DFT results

MgMnNi2N in P4/mmm | SCAN | density of states within about 0.4 eV of the Fermi level: 0.569 states/eV per atom | spin polarisation near the Fermi level: -21.14 % | largest spin moment on one atom: 3.449 μB
Sc2ZrS3 in P6_3/mmc, neutral S vacancy (next to 6 Sc), 36-atom cell | optPBE-vdW | density of states within about 0.4 eV of the Fermi level: 0.502 states/eV per atom
L12 Ag3In, Ni dopant on an Ag site, 4.17% Ni | TM (remark: doubtful) | density of states within about 0.4 eV of the Fermi level: 0.348 states/eV per atom
ZnCuAl4O8 in F-43m | PBEsol | density of states within about 0.4 eV of the Fermi level: 0.247 states/eV per atom | spin polarisation near the Fermi level: -74.83 % | largest spin moment on one atom: 0.617 μB | energy of mixing from ZnAl2O4 and CuAl2O4 in the Fd-3m structure: 2.281 meV/atom